DFT results

compound; case; method; shortest Ir-Ir bond length at the adsorbate/surface interface [angstrom]
atomic Ir adsorbed on Ir(111) precovered with 7.8 CO per nm²; in-plane cell area 1.03 nm²; rev-vdW-DF2; 2.48